Computed values

## HfTa2Co4Ge2Si2 (space group Immm)
DFT (r2SCAN) results
density ρ: 10.98 g cm⁻³
nearest-neighbor distance averaged over all atoms: 2.409 Å
unit-cell edge length a: 3.706 Å
unit-cell parameter b: 6.426 Å
c: 12.42 Å
average bond length from Ta to its 6 closest atoms: 2.697 Å

## Al2FeMn (space group I-4m2), (100) facet, 3.6 Å thick film
MACE-MPA-0 (machine-learned potential) results
surface energy: 1.70 J/m^2